Hf3Pt2C2 [R-3m]; r²SCAN; magnetic moment 0.0 μB/atom